First-principles data

| formula | symmetry | system | theory | remark | result |
|---|---|---|---|---|---|
| monoclinic Pt<sub>2</sub>MgSi<sub>2</sub> | C2/m | - | HSE12 | - | lowest Γ-point phonon frequency excluding acoustic modes (imaginary reported as negative) 104.5 1/cm |
| cubic Rb<sub>2</sub>SiH<sub>6</sub> | Fm-3m | - | r2SCAN meta-GGA | - | hole effective mass (harmonic mean over directions) 1.476 m_e; highest zone-center phonon frequency of the computed cell 1810 1/cm |
| Li3UO4 | I4/mmm | - | HISS | - | computed E<sub>gap</sub> 5.14 eV |
| tetragonal BeMnGeSiAs<sub>4</sub> | I-4 | - | SevenNet-l3i5 (machine-learned potential) | - | V/N 22.0 Å³/atom |
| orthorhombic ZnHgBeS<sub>3</sub> | Imm2 | -1.5% biaxial strain in the (100) plane | r2SCAN+D4 | - | lowest Γ-point phonon frequency excluding acoustic modes (imaginary reported as negative) 31.43 1/cm; relative permittivity ε<sub>r</sub> (electronic contribution, averaged over directions) 6.246; orientationally averaged refractive index in the long-wavelength limit 2.499 |
| monoclinic HgSb<sub>2</sub>Se<sub>2</sub>Cl<sub>2</sub> | C2/m | +2.4% biaxial strain in the (001) plane, other dimensions held | GW (G0W0@PBE) | - | computed lowest direct bandgap 1.795 eV |
| SrReF6 | R-3 | - | LDA+SOC | - | total magnetic moment per atom 0.35 μB per atom |
| tetragonal Tl<sub>2</sub>MgSiS<sub>4</sub> | I-42m | - | DFT (PBEsol) | - | lowest Γ-point phonon frequency excluding acoustic modes (imaginary reported as negative) 11.55 1/cm |
| trigonal Ga<sub>4</sub>N<sub>3</sub>As | P3m1 | +1.5% biaxial strain in the (10-10) plane | HSE06 hybrid DFT | - | DOS within ~0.2 eV of E<sub>F</sub> 0.065 states/eV per atom |
| Pd5Pt | Cmmm | - | DFT (PBEsol) | - | Debye characteristic temperature from elastic data 283.4 K |
| CsRbPb2STe2 | Cm | - | r2SCANh | - | computed lowest direct bandgap 1.968 eV |
| monoclinic InYNa<sub>2</sub>O<sub>4</sub> | P2/m | - | vdW-DF2 | - | lowest Γ-point phonon frequency excluding acoustic modes (imaginary reported as negative) 96.59 1/cm |
| rhombohedral ZnBeSe<sub>2</sub> | R3m | +1% uniaxial strain along [0001] | HSE06 hybrid DFT | - | computed lowest direct bandgap 3.328 eV |
| orthorhombic Zr<sub>3</sub>MgN | Pmmm | - | r2SCAN+rVV10 | - | ΔE<sub>f</sub> -0.82 eV per atom |
| tetragonal Tl<sub>2</sub>CuAgSe<sub>4</sub> | I-42m | - | PET-OMat-S (machine-learned potential) | - | K<sub>0</sub> 44 GPa |
| monoclinic K<sub>4</sub>CsH<sub>5</sub> | C2/m | -1.5% biaxial strain in the (001) plane, other dimensions held | DFT (PBEsol) | - | strain energy per atom 1.157 meV/atom; half-trace of the in-plane stress tensor (compression negative) -0.538 GPa |
| Au2AgZn | P4/mmm | - | PET-MAD-S 1.6 (machine-learned potential) | - | K<sub>0</sub> 106 GPa |
| trigonal Sn<sub>2</sub>Ni<sub>2</sub>ScLa | P-3m1 | at 3 GPa | DFT-LDA | - | DOS within ~0.2 eV of E<sub>F</sub> 0.496 states/eV per atom |
| monoclinic HfZrSe<sub>2</sub>Te<sub>2</sub> | P2/m | - | revTPSS | - | computed E<sub>gap</sub> 0.00 eV |
| LiNa2BiCl6 | R3 | - | SevenNet-0+D3(BJ) (machine-learned potential) | - | lowest Γ-point phonon frequency excluding acoustic modes (imaginary reported as negative) 66.55 1/cm |
| rhombohedral TaAg<sub>3</sub>SSe<sub>3</sub> | R3m | - | DFT (PBEsol) | - | V/N 27.9 Å³/atom |
| monoclinic Cs<sub>2</sub>SiS<sub>3</sub> | C2/m | - | DFT (PBEsol) | - | lowest Γ-point phonon frequency excluding acoustic modes (imaginary reported as negative) 28.21 1/cm; relative permittivity ε<sub>r</sub> (electronic contribution, averaged over directions) 3.628; orientationally averaged refractive index in the long-wavelength limit 1.905 |
| ScAl3N4 | P3m1 | -0.5% biaxial strain in the (0001) plane | vdW-DF2 | - | V/N 11.9 Å³/atom |
| rhombohedral Al<sub>2</sub>AsSb | R3m | +2% uniaxial strain along [0001] | TPSSh | - | computed lowest direct bandgap 1.127 eV |
| tetragonal Zn<sub>2</sub>CuNiAg<sub>2</sub>Ti<sub>2</sub> | P-4m2 | - | DFT (PBEsol) | - | V/N 14.2 Å³/atom |
| BiO2 | C2/c | +1% uniaxial strain along [001] | r2SCAN meta-GGA | - | strain energy per atom 0.435 meV/atom; uniaxial stress σ (positive in tension) 0.954 GPa |
| rhombohedral GaInS<sub>2</sub> | R3m | +1% uniaxial strain along [0001] | DFT-LDA | - | V/N 22.9 Å³/atom |
| β-Mo<sub>2</sub>ZrO<sub>8</sub> | - | +2% uniaxial strain along [100], other dimensions held | HISS | - | computed lowest direct bandgap 5.109 eV |
| cubic TlLiCs<sub>2</sub>Cl<sub>6</sub> | Fm-3m | - | DFT (PBEsol) | - | V/N 27.4 Å³/atom |
| tetragonal In<sub>6</sub>ZrHf<sub>3</sub>Mg<sub>2</sub> | I4mm | - | optB86b-vdW | doubtful: it includes the strain energy of another functional's geometry | energy of mixing ΔE<sub>mix</sub> (reference states: MgHf<sub>2</sub>In<sub>3</sub> and MgZr<sub>2</sub>In<sub>3</sub>, both in space group P4/mmm) -0.199 meV/atom |
| orthorhombic Pd<sub>3</sub>Co<sub>2</sub>MnTi<sub>3</sub>Zr<sub>3</sub> | Cmm2 | - | AM05 | - | DOS within ~0.4 eV of E<sub>F</sub> 0.920 states/eV per atom |
| trigonal Zr<sub>2</sub>PtS<sub>3</sub>Se<sub>3</sub> | P3m1 | - | DFT-LDA | - | computed lowest direct bandgap 0.980 eV |